Simulation summary

In on the Hf site in orthorhombic HfO2 (No. 29) (charge -2, spin 1/2, about C1 symmetry, nucleus: Hf with 7 O at 2.03 to 2.29 Å, 3.67 Å from the atom with the most spin) was studied in PBEsol on HSE06 geometries (remark: this charge is never the stable one; the electron may be partly the host's own), where its net unpaired spin inside the atomic Voronoi polyhedron equals 0.018 electrons.